Within r2SCAN+rVV10, the band of the N-C stretch of CH3 bonded to N (mixed with the N-C stretch of CH2 bonded to C and N; skeletal bend at Hf bonded to three N and O; the higher in wavenumber of 2 such; 2 modes per cell) at the reacting site after the step O-H* + Hf(NEtMe)4 → O-Hf(NEtMe)3* + HNEtMe on silicon (100)-(2×1) surface with one OH group and one hydrogen atom per dimer and the groups lined up on one side of the row (1.2 nm² per periodic cell) (remark: not checked against measurements; this method's intensities are noisy on Si and Ge, and weak ones by twofold or more; the product may have lower forms) is found to have an out-of-plane IR intensity per cell of 41 km/mol.